First-principles data

wurtzite gallium monoarsenide, substitutional Pd on the Ga site, 1 in 18
functional: r²SCAN+rVV10
remark: doubtful
M<sub>tot</sub> per cell: 1.022 μ_B

RbAuTe (space group P63/mmc), Sb substituting for Te, 1 in 8
functional: hybrid DFT (HSE06)
remark: doubtful
M<sub>tot</sub> per cell: 0.000 μ_B
highest spin magnetic moment among all atomic sites: 0.000 μ_B

arsenic(III) telluride, substitutional Cl on the Te site (3-fold site) in a sheet, 16.7% Cl
functional: DFT (PBEsol)
remark: doubtful
M<sub>tot</sub> per cell: 0.419 μ_B
highest spin magnetic moment among all atomic sites: 0.087 μ_B

Fe<sub>4</sub>OF<sub>7</sub> (space group Imm2), substitutional Ru on the Fe site (site 1 of 3), 1 in 12
functional: TM
remark: doubtful: the moment doesn't fit the electron count, so bands are partly filled on this k-mesh
M<sub>tot</sub> per cell: 3.389 μ_B
highest spin magnetic moment among all atomic sites: 3.724 μ_B

fluorite neptunia, substitutional Y on the Np site, 1 in 8
functional: B3PW91
M<sub>tot</sub> per cell: 20 μ_B
highest spin magnetic moment among all atomic sites: 2.945 μ_B

L12 Ni<sub>3</sub>Fe (space group Pm-3m), substitutional Al on the Ni site, 1 in 24
functional: BEEF-vdW
remark: doubtful
M<sub>tot</sub> per cell: 36.58 μ_B

Li<sub>3</sub>SbNi<sub>2</sub>O<sub>6</sub> (space group C2/m), neutral missing Ni atom, 36-atom cell
functional: DFT (r2SCAN)
M<sub>tot</sub> per cell: 8 μ_B
highest spin magnetic moment among all atomic sites: 1.636 μ_B

Y<sub>2</sub>ZrO<sub>5</sub> (space group C2/c), substitutional N on the O site (site 3 of 3), 1 in 20
functional: PBEsol+SOC
M<sub>tot</sub> per cell: 1 μ_B
highest spin magnetic moment among all atomic sites: 0.503 μ_B
max. abs. orbital moment on a single atom: 0.001 μ_B

ordered Rb<sub>1.5</sub>K<sub>0.5</sub>AuSb (space group Pm), neutral missing K atom, 32-atom cell
functional: DFT (PBEsol)
remark: doubtful
M<sub>tot</sub> per cell: 0.268 μ_B
highest spin magnetic moment among all atomic sites: 0.040 μ_B

ilmenite-type zinc metagermanate, substitutional Fe on the Ge site, 1 in 8
functional: DFT (PBEsol)
M<sub>tot</sub> per cell: 1.999 μ_B
highest spin magnetic moment among all atomic sites: 1.673 μ_B

Hf<sub>2</sub>Co<sub>12</sub>Si<sub>7</sub> (space group P-6), substitutional Fe on the Co site (4-fold site), 1 in 24
functional: DFT (PBEsol)
M<sub>tot</sub> per cell: 0.995 μ_B
highest spin magnetic moment among all atomic sites: 0.088 μ_B

Cs<sub>2</sub>PdSeTe (space group Cm), substitutional Br on the Te site, 1 in 7
functional: DFT (r2SCAN)
M<sub>tot</sub> per cell: 1 μ_B
highest spin magnetic moment among all atomic sites: 0.402 μ_B

W<sub>2</sub>MoSe<sub>2</sub>Te<sub>4</sub> (space group P-6m2), neutral Se antisite on the Mo site, 36-atom cell
functional: DFT-LDA
M<sub>tot</sub> per cell: 0.001 μ_B
highest spin magnetic moment among all atomic sites: 0.000 μ_B

Rb<sub>3</sub>ZnH<sub>5</sub> (space group I4/mcm), substitutional Sb on the Zn site, 1 in 4
functional: DFT (PBEsol)
M<sub>tot</sub> per cell: 1 μ_B
highest spin magnetic moment among all atomic sites: 0.200 μ_B

TlSe-type In<sub>0.5</sub>Ga<sub>0.5</sub>Te, substitutional Rh on the In site, 1 in 8
functional: BEEF-vdW
M<sub>tot</sub> per cell: 0.009 μ_B
highest spin magnetic moment among all atomic sites: 0.002 μ_B

ordered AlP<sub>0.5</sub>As<sub>0.5</sub> (space group P3m1), neutral missing As atom (site 4 of 4), 64-atom cell
functional: DFT (r2SCAN)
remark: doubtful
M<sub>tot</sub> per cell: 1 μ_B